Calculated properties

[r2SCAN meta-GGA] HfTiMoNi [F-43m]: plasma frequency = 3.30 eV, rms Fermi velocity = 3.71 ×10⁵ m/s, resistivity times mean free path = 17.8 ×10⁻¹⁶ Ω m²
[r2SCAN meta-GGA] SrPt2Al4 [Pnma]: plasma frequency = 4.04 eV, rms Fermi velocity = 5.83 ×10⁵ m/s, resistivity times mean free path = 18.4 ×10⁻¹⁶ Ω m², lowest plasma frequency = 2.01 eV, highest plasma frequency = 5.88 eV, resistivity times mean free path along best axis = 9.25 ×10⁻¹⁶ Ω m²
[r2SCAN meta-GGA] Sr2Pd4BiAs3 [P-4m2]: plasma frequency = 3.82 eV, rms Fermi velocity = 5.17 ×10⁵ m/s, resistivity times mean free path = 18.7 ×10⁻¹⁶ Ω m², lowest plasma frequency = 3.01 eV, highest plasma frequency = 4.17 eV, resistivity times mean free path along best axis = 15.6 ×10⁻¹⁶ Ω m²
[r2SCAN meta-GGA] PdRhIrS4 [Imma]: plasma frequency = 2.46 eV, rms Fermi velocity = 2.56 ×10⁵ m/s, resistivity times mean free path = 22.5 ×10⁻¹⁶ Ω m², lowest plasma frequency = 2.31 eV, highest plasma frequency = 2.64 eV, resistivity times mean free path along best axis = 20.1 ×10⁻¹⁶ Ω m²
[r2SCAN meta-GGA] BaSr4Nb5O15 [P4/mmm]: plasma frequency = 4.67 eV, rms Fermi velocity = 6.78 ×10⁵ m/s, resistivity times mean free path = 15.5 ×10⁻¹⁶ Ω m², lowest plasma frequency = 4.49 eV, highest plasma frequency = 4.75 eV, resistivity times mean free path along best axis = 14.6 ×10⁻¹⁶ Ω m²
[r2SCAN meta-GGA] Ni7SbP2 [I4/mmm]: plasma frequency = 4.35 eV, rms Fermi velocity = 3.78 ×10⁵ m/s, resistivity times mean free path = 10.6 ×10⁻¹⁶ Ω m², lowest plasma frequency = 2.84 eV, highest plasma frequency = 4.93 eV, resistivity times mean free path along best axis = 8.08 ×10⁻¹⁶ Ω m²
[r2SCAN meta-GGA] Ta2VRh [Ama2]: plasma frequency = 3.51 eV, rms Fermi velocity = 4.08 ×10⁵ m/s, resistivity times mean free path = 16.9 ×10⁻¹⁶ Ω m², lowest plasma frequency = 3.48 eV, highest plasma frequency = 3.56 eV, resistivity times mean free path along best axis = 16.3 ×10⁻¹⁶ Ω m²
[r2SCAN meta-GGA] FeRh6Pd [P4/mmm]: plasma frequency = 4.80 eV, rms Fermi velocity = 3.02 ×10⁵ m/s, resistivity times mean free path = 7.39 ×10⁻¹⁶ Ω m², lowest plasma frequency = 3.77 eV, highest plasma frequency = 5.23 eV, resistivity times mean free path along best axis = 6.42 ×10⁻¹⁶ Ω m²
[r2SCAN meta-GGA] SrAgAu2Zn [I-4m2]: plasma frequency = 5.46 eV, rms Fermi velocity = 8.09 ×10⁵ m/s, resistivity times mean free path = 14.6 ×10⁻¹⁶ Ω m², lowest plasma frequency = 5.31 eV, highest plasma frequency = 5.76 eV, resistivity times mean free path along best axis = 14.0 ×10⁻¹⁶ Ω m²
[r2SCAN meta-GGA] Sr5Si3 [I4/mcm]: plasma frequency = 1.41 eV, rms Fermi velocity = 2.84 ×10⁵ m/s, resistivity times mean free path = 73.1 ×10⁻¹⁶ Ω m², lowest plasma frequency = 0.61 eV, highest plasma frequency = 1.67 eV, resistivity times mean free path along best axis = 51.2 ×10⁻¹⁶ Ω m²
[r2SCAN meta-GGA] LaNiCuAs2 [I-4m2]: plasma frequency = 3.97 eV, rms Fermi velocity = 4.60 ×10⁵ m/s, resistivity times mean free path = 15.1 ×10⁻¹⁶ Ω m², lowest plasma frequency = 3.78 eV, highest plasma frequency = 4.07 eV, resistivity times mean free path along best axis = 14.6 ×10⁻¹⁶ Ω m²
[r2SCAN meta-GGA] ZrTi2Ni4As4 [Pm]: plasma frequency = 0.94 eV, rms Fermi velocity = 1.67 ×10⁵ m/s, resistivity times mean free path = 104 ×10⁻¹⁶ Ω m², lowest plasma frequency = 0.72 eV, highest plasma frequency = 1.12 eV, resistivity times mean free path along best axis = 78.2 ×10⁻¹⁶ Ω m²
[r2SCAN meta-GGA] La2Rh2In [Immm]: plasma frequency = 3.55 eV, rms Fermi velocity = 4.06 ×10⁵ m/s, resistivity times mean free path = 17.1 ×10⁻¹⁶ Ω m², lowest plasma frequency = 2.98 eV, highest plasma frequency = 4.29 eV, resistivity times mean free path along best axis = 12.3 ×10⁻¹⁶ Ω m²
[r2SCAN meta-GGA] TiVC [P3m1]: plasma frequency = 3.12 eV, rms Fermi velocity = 2.67 ×10⁵ m/s, resistivity times mean free path = 14.2 ×10⁻¹⁶ Ω m², lowest plasma frequency = 2.64 eV, highest plasma frequency = 3.33 eV, resistivity times mean free path along best axis = 13.0 ×10⁻¹⁶ Ω m²
[r2SCAN meta-GGA] CaInGa2 [P4/mmm]: plasma frequency = 7.68 eV, rms Fermi velocity = 11.3 ×10⁵ m/s, resistivity times mean free path = 9.65 ×10⁻¹⁶ Ω m², lowest plasma frequency = 7.54 eV, highest plasma frequency = 7.76 eV, resistivity times mean free path along best axis = 9.44 ×10⁻¹⁶ Ω m²
[r2SCAN meta-GGA] CoAgZn2 [P4/mmm]: plasma frequency = 5.24 eV, rms Fermi velocity = 7.35 ×10⁵ m/s, resistivity times mean free path = 14.5 ×10⁻¹⁶ Ω m², lowest plasma frequency = 3.98 eV, highest plasma frequency = 5.77 eV, resistivity times mean free path along best axis = 12.3 ×10⁻¹⁶ Ω m²
[r2SCAN+rVV10] TaWSe4 [P-6m2]: plasma frequency = 1.73 eV, rms Fermi velocity = 3.17 ×10⁵ m/s, resistivity times mean free path = 53.1 ×10⁻¹⁶ Ω m², lowest plasma frequency = 0.64 eV, highest plasma frequency = 2.07 eV, resistivity times mean free path along best axis = 37.3 ×10⁻¹⁶ Ω m²
[r2SCAN meta-GGA] LaBeH5 [Imm2]: plasma frequency = 1.15 eV, rms Fermi velocity = 3.20 ×10⁵ m/s, resistivity times mean free path = 144 ×10⁻¹⁶ Ω m², lowest plasma frequency = 1.04 eV, highest plasma frequency = 1.29 eV, resistivity times mean free path along best axis = 97.9 ×10⁻¹⁶ Ω m²
[r2SCAN meta-GGA] Nd3Tl [Pm-3m]: plasma frequency = 3.01 eV, rms Fermi velocity = 3.46 ×10⁵ m/s, resistivity times mean free path = 20.5 ×10⁻¹⁶ Ω m², spin polarisation of current = 7 %
[r2SCAN+U+rVV10] MnBr2Cl [Pnna]: plasma frequency = 0.85 eV, rms Fermi velocity = 1.39 ×10⁵ m/s, resistivity times mean free path = 104 ×10⁻¹⁶ Ω m², lowest plasma frequency = 0.59 eV, highest plasma frequency = 1.12 eV, resistivity times mean free path along best axis = 69.9 ×10⁻¹⁶ Ω m²
[r2SCAN meta-GGA] Ti4RuZn3 [P4/mmm]: plasma frequency = 1.91 eV, rms Fermi velocity = 2.61 ×10⁵ m/s, resistivity times mean free path = 37.9 ×10⁻¹⁶ Ω m², lowest plasma frequency = 1.85 eV, highest plasma frequency = 2.02 eV, resistivity times mean free path along best axis = 34.3 ×10⁻¹⁶ Ω m²
[r2SCAN meta-GGA] V2CrNi6 [C2/m]: plasma frequency = 2.15 eV, rms Fermi velocity = 1.54 ×10⁵ m/s, resistivity times mean free path = 17.6 ×10⁻¹⁶ Ω m², lowest plasma frequency = 1.90 eV, highest plasma frequency = 2.27 eV, resistivity times mean free path along best axis = 14.9 ×10⁻¹⁶ Ω m²
[r2SCAN meta-GGA] BaSr6Ca2 [C2/m]: plasma frequency = 1.98 eV, rms Fermi velocity = 3.22 ×10⁵ m/s, resistivity times mean free path = 45.2 ×10⁻¹⁶ Ω m², lowest plasma frequency = 1.76 eV, highest plasma frequency = 2.33 eV, resistivity times mean free path along best axis = 33.6 ×10⁻¹⁶ Ω m²
[r2SCAN+rVV10] Ta3WSe2S6 [Imm2]: plasma frequency = 1.46 eV, rms Fermi velocity = 2.49 ×10⁵ m/s, resistivity times mean free path = 63.4 ×10⁻¹⁶ Ω m², lowest plasma frequency = 0.21 eV, highest plasma frequency = 1.90 eV, resistivity times mean free path along best axis = 38.2 ×10⁻¹⁶ Ω m²